Calculated properties

Task: estimate the PBEsol on HSE06 bands + SOC result for electron transport in monoclinic TeSe<sub>5</sub> (space group #5) (remark: The mobility isn't shown to be converged with the carriers' mesh of wavevectors).
Answer: band-edge effective density of states at T = 300 K 0.53 ×10¹⁹ per cm³, modelled thermopower at 300 K for a carrier density of 1 × 10¹⁸ cm⁻³ -340 μV K⁻¹, highest model-predicted power factor (PF) at 300 K 13 μW/(cm K²), high-frequency dielectric constant ε<sub>∞</sub> 12.4, static dielectric constant 15.3 and phonon cutoff energy 30 meV

Task: estimate the HSE06 result for rhombohedral Ba<sub>4</sub>IrO<sub>6</sub> (space group #167).
Answer: high-frequency dielectric constant ε<sub>∞</sub> 4.37, refractive index 2.09, birefringence Δn 0.059, reflectance R (hν < E<sub>g</sub>) 0.125 and electronic polarizability 24.2 Å³ per formula unit

Task: estimate the r2SCAN+U and HSE06 result for tetragonal SrLaFeO<sub>4</sub> (space group #107) (remark: signs depend on the cell's orientation).
Answer: piezoelectric coefficient d<sub>15</sub> 7.5 pC/N, piezoelectric coefficient d<sub>31</sub> 5.7 pC/N and piezoelectric coefficient d<sub>33</sub> -10.7 pC/N

Task: estimate the r2SCAN+U result for Ba3CaFe2O9 (space group P63/mmc) (at 600 K).
Answer: median MFP of heat-carrying phonons 7.4 nm, thermal-conductivity-weighted median phonon group velocity 2.5 km s⁻¹ and thermal-conductivity-weighted median phonon lifetime 2.6 ps

Q: What does r2SCAN + SOC give for electron transport in monoclinic Zn(HSeO<sub>3</sub>)<sub>2</sub>·2H<sub>2</sub>O (space group #14)?
A: The peak thermoelectric power factor per relaxation time at 300 K is 8.9 ×10¹⁰ W/(m K² s), the peak thermoelectric power factor per relaxation time at 600 K is 19 ×10¹⁰ W/(m K² s) and the peak thermoelectric power factor per relaxation time at 900 K is 24 ×10¹⁰ W/(m K² s).

Task: estimate the r2SCAN+rVV10 result for monoclinic ordered Hf<sub>0.5</sub>Zr<sub>0.5</sub>S<sub>3</sub> (space group #6) (at 300 K).
Answer: median v<sub>g</sub> of heat-carrying phonons along the direction of lowest κ 1.6 km s⁻¹ and median lifetime of the phonons responsible for heat conduction along the hardest heat-flow direction 85 ps

Task: estimate the r2SCAN+rVV10 result for monoclinic Ca<sub>5</sub>SnSe<sub>6</sub> (space group #12) (at 300 K).
Answer: third-order force as a percentage of the second-order force for classical thermal displacements 19 and 100 × τ<sub>4ph</sub>⁻¹/τ<sub>total</sub>⁻¹ for heat-carrying modes 12

Q: What does HSE06 + SOC give for CaIr2P2 (space group P3221)?
A: The 300 K thermoelectric power (TEP) without doping is -54 μV K⁻¹, the 600 K thermoelectric power (TEP) without doping is -66 μV K⁻¹ and the 900 K thermoelectric power (TEP) without doping is -70 μV K⁻¹.

Task: estimate the r2SCAN result for TbTaO4 (space group P2/c) (at 600 K).
Answer: a-axis lattice thermal conductivity of a single 100 nm grain 3.3 W/(m·K), grain-interior phonon thermal conductivity parallel to b at 100 nm grain size 2.4 W/(m·K) and lattice thermal conductivity along the c axis within a single 100 nm grain 3.3 W/(m·K)

Task: estimate the HSE06 + SOC result for hole carriers in rhombohedral Sr<sub>3</sub>MgPtO<sub>6</sub> (space group #167) (remark: The holes are so heavy that they may hop rather than move in bands, which the calculation assumes).
Answer: Seebeck coefficient α for a doping density of 1e+18/cm³ at 300 K 746 μV K⁻¹, Seebeck coefficient α for a doping density of 1e+19/cm³ at 300 K 548 μV K⁻¹, Seebeck coefficient α for a doping density of 1e+20/cm³ at 300 K 349 μV K⁻¹ and Seebeck coefficient α for a doping density of 1e+21/cm³ at 300 K 150 μV K⁻¹

Q: What does r2SCAN give for monoclinic AgGa<sub>5</sub>Se<sub>8</sub> (space group #5) (at 300 K)?
A: The lattice contribution to the thermal conductivity is 2.7 W/(m·K), the isotopically pure lattice thermal conductivity is 2.7 W/(m·K), the phonon thermal conductivity for a grain size of 100 nm is 1.5 W/(m·K), the lattice thermal diffusivity α<sub>L</sub> is 1.7 mm²/s, the volumetric heat capacity at constant volume is 1.57 MJ/(m³ K) and the heat-capacity-weighted anharmonic phonon linewidth as a percentage of frequency is 1.3.

Q: What does r2SCAN+U give for orthorhombic LiU<sub>3</sub>O<sub>8</sub> (space group #38) (at 300 K)?
A: The a-axis phonon thermal conductivity κ<sub>ph</sub> is 10 W/(m·K), the κ<sub>L</sub> along b is 3.6 W/(m·K) and the κ<sub>ph</sub> ∥ c is 4.0 W/(m·K).